DFT results

tetragonal Sb4GaNAs4 [#82] by AM05 -> formation energy per atom 0.2 eV atom⁻¹
monoclinic RbNaTeBr4Cl2 [#5] by rSCAN (remark: doubtful: it includes the strain energy of another functional's geometry) -> formation energy per atom -1.2 eV atom⁻¹
YPdRhGe2 [I-4m2] by DFT-r2SCAN -> formation energy per atom -0.9 eV atom⁻¹
trigonal ordered Cd0.5Hg0.5Te [#156] by PET-OMAD-S (machine-learned potential) -> formation energy per atom -0.3 eV atom⁻¹
La2AuAg3 [Pmm2] by DFT-PBEsol -> formation energy per atom -0.4 eV atom⁻¹
monoclinic lithium calcium thorium telluride (Li2CaThTe4) [#10] by DFT-PBEsol -> formation energy per atom -1.2 eV atom⁻¹
tetragonal W-Ta compound W3Ta [#123] by DFT-HSE06 (remark: doubtful: it includes the strain energy of another functional's geometry) -> formation energy per atom -0.1 eV atom⁻¹
orthorhombic yttrium scandium gallium nitride (YSc2GaN4) [#47] by DFT-r2SCAN -> formation energy per atom -1.5 eV atom⁻¹
cubic molybdenum antimonide (Mo3Sb) [#223] by SG4 -> formation energy per atom 0.0 eV atom⁻¹
orthorhombic Pd-Ag-Al-Ga compound Pd4Ag4AlGa [#65] by PET-OMAD-S (machine-learned potential) -> formation energy per atom -0.4 eV atom⁻¹
Heusler HfPd2Sn [#225] by MACE-MPA-0 (machine-learned potential) -> formation energy per atom -0.7 eV atom⁻¹
rhombohedral Ga3AlN2P2 [#160] by DFT-HSE06 -> formation energy per atom -0.3 eV atom⁻¹
MgVO3 [Cmcm] by DFT-HSE06 -> formation energy per atom -2.8 eV atom⁻¹
cubic Sc6SiGeC2 [#225] by mBEEF -> formation energy per atom -0.8 eV atom⁻¹
BaSr3Au2O4I2 [Cm] by DFT-PBEsol -> formation energy per atom -2.0 eV atom⁻¹
Fe6PbSi [P4/mmm] by SOGGA11 -> formation energy per atom 0.0 eV atom⁻¹
trigonal Zr2HfC2N [#164] by DFT-PBEsol -> formation energy per atom -1.3 eV atom⁻¹
monoclinic Ga4Al4P3As5 [#8] by r²SCAN+D3(BJ)-ATM -> formation energy per atom -0.6 eV atom⁻¹
tetragonal Hf-Ag-Cu compound Hf2AgCu [#99] by DFT-PBEsol -> formation energy per atom -0.1 eV atom⁻¹
orthorhombic indium aluminum arsenide (In2AlAs3) [#20] by DFT-PBEsol -> formation energy per atom -0.3 eV atom⁻¹
rhombohedral calcium lanthanum zirconium oxide (CaLa2ZrO6) [#146] by mBEEF -> formation energy per atom -3.7 eV atom⁻¹
tetragonal La-Rh-In compound LaRhIn5 [#123] by SevenNet-l3i5 (machine-learned potential) -> formation energy per atom -0.5 eV atom⁻¹
monoclinic InGa3N3Sb [#6] by PET-OMat-S (machine-learned potential) -> formation energy per atom 0.0 eV atom⁻¹
tetragonal Ag-Cu-Sn compound AgCuSn2 [#123] by PET-OMat-S (machine-learned potential) -> formation energy per atom 0.1 eV atom⁻¹
Ag2ScAlO4 [P-3m1], 1 + 1 superlattice by DFT-r2SCAN -> formation energy per atom -2.3 eV atom⁻¹
tetragonal zinc hafnium antimonide (ZnHfSb) [#129] by r²SCAN+SOC -> formation energy per atom -0.4 eV atom⁻¹
TiReSSe3 [P3m1] by r²SCAN+D3(BJ) -> formation energy per atom -0.8 eV atom⁻¹
hexagonal sodium beryllium arsenide (NaBeAs) [#194] by PET-OMat-S+D3(BJ) (machine-learned potential) -> formation energy per atom -0.4 eV atom⁻¹
monoclinic yttrium scandium indium nitride (YScIn2N4) [#12] by PET-OMat-S+D3(BJ) (machine-learned potential) -> formation energy per atom -0.9 eV atom⁻¹
Sc6Zn2HgAl3 [Cmmm] by SOGGA -> formation energy per atom -0.4 eV atom⁻¹
trigonal HfMo2SiC4 [#156] by DFT-PBEsol -> formation energy per atom 0.2 eV atom⁻¹
hexagonal Mo-Ni-Al compound MoNi2Al [#194] by OFR2 -> formation energy per atom -0.2 eV atom⁻¹